First-principles data

GGA-PBE predicts that a (1 1 1) slab of zvyagintsevite (PbPd3) has a surface energy of 1.0 J/m².
r2SCAN meta-GGA gives B4Cr3Ga (Pmmm, no. 47) a volume of 9 Å^3/atom.
VASP (PBEsol with hybrid band edges) gives 10^18.95 cm⁻³ Na-doped SnSe from growth at 495 °C and anion share 1 a log10 p (cm^-3) of 19.18, a log10 of the compensating charge density in e/cm³ of 14.07, a log₁₀ solid solubility (cm⁻³) of 20.04 and a supersaturation in energy terms of -0.324 eV.
r2SCAN meta-GGA predicts that the (0 2 1) lithium platinate surface (C2/m, no. 12) (remark: may be polar) has a surface energy of 1.5 J/m².
VASP (PBEsol with hybrid band edges) predicts that GaAs doped to 10^18.5 cm⁻³ with beryllium, grown at 550 °C in 10^−1 bar of hydrogen with the anion chemical potential a fraction 0.52 of the way from the anion-poor to the anion-rich limit, and subsequently annealed at 550 °C has a log10 p (cm^-3) of 18.50, a log10 of the compensating charge density in e/cm³ of 13.36 and a supersaturation in energy terms of -0.317 eV.
r2SCAN meta-GGA predicts that As2Si3 (C2/m, no. 12) has an E_form of -0.1 eV/atom.
Our DFT code (PBEsol) gives HfO2: the (−111) surface of monoclinic HfO2 with 2 Cl, 2 F and 2 H added, structure 93cb77 an E − E_initial of -0.30 eV.
r2SCAN meta-GGA predicts that the (1 0 1) AuPd2Ra2Tl surface (Cm, no. 8) has a surface energy of 0.5 J/m².